* deposition of solid W from gaseous W(CO)₆ and HCHO by W(CO)₆ + 18 HCHO → W + 6 C₂H₆ + 12 CO₂, with all other species gaseous: ωB97M(2) with measured sublimation enthalpies (remark: the same calculation in ωB97M-V missed its lab check) enthalpy change of the reaction at 298 K -24.00 eV
* the reaction Co(tmeda)Cl2(g) + CH3OH(g) → Co(s) + CH3N(CH3)CHCHN(CH3)CH3(g) + HCHO(g) + H2(g) + 2 HCl(g), tmeda: tetramethylethylenediamine: ωB97M-V with measured sublimation enthalpies (remark: this method missed its lab check) enthalpy change of the reaction at 298 K 3.37 eV